DFT results

| Formula | System | Theory | Remark | E_form from 0.5 perovskite-type CaTiO3 and 0.5 perovskite-type CaHfO3 [meV per formula unit] |
|---|---|---|---|---|
| (111)-oriented CaTiO3/CaHfO3 perovskite superlattice | alternating layers 2 and 2 cation planes thick, mechanically free | DFT (LDA) | not checked against measurements | 68.4 |